Computed values

C1 N1 (No. 58) ((010) biaxial strain, ε = -4.5%) was studied in PET-OMat-S (machine-learned potential), where its energy relative to the unstrained cell equals 78.77 meV/atom and its mean in-plane stress, positive in tension equals -46.79 GPa.

Pd2Ag2Al (I4/mmm) (+3% shear strain between [100] and [001]) was studied in PET-OMat-S (machine-learned potential), where its energy relative to the unstrained cell equals 2.425 meV/atom and its shear stress equals 1.625 GPa.

Within PET-MAD-S 1.6 (machine-learned potential), Cu1 Sn4 (No. 68) (+2% axial strain along [010] at fixed cross-section) (remark: doubtful) is found to have an energy relative to the unstrained cell of 2.845 meV/atom and a uniaxial stress, positive in tension of 1.830 GPa.

K2SrSnTe4 (I-42m) (-0.75% uniaxial strain along [100]) was studied in GGA-PBEsol, where its energy relative to the unstrained cell equals 0.183 meV/atom and its uniaxial stress, positive in tension equals -0.225 GPa.

Within rVV10, SbO2At (Cmcm) (-1% biaxial strain in the (001) plane) is found to have an energy relative to the unstrained cell of 1.712 meV/atom and a mean in-plane stress, positive in tension of -1.363 GPa.

Within SevenNet-l3i5 (machine-learned potential), PdSeO4 (C2/c) (+1.2% uniaxial strain along [100]) is found to have an energy relative to the unstrained cell of 0.130 meV/atom and a uniaxial stress, positive in tension of 0.206 GPa.

2H-MoTe2 (P63/mmc) (-3% biaxial strain in the (0001) plane, other dimensions held) was studied in rev-vdW-DF2, where its energy relative to the unstrained cell equals 24.47 meV/atom and its mean in-plane stress, positive in tension equals -5.396 GPa.

Al2 As4 Ga5 Sb3 (No. 160) ((10-10) biaxial strain, ε = -0.5%) was studied in SevenNet-0 (machine-learned potential), where its energy relative to the unstrained cell equals 0.336 meV/atom and its mean in-plane stress, positive in tension equals -0.412 GPa.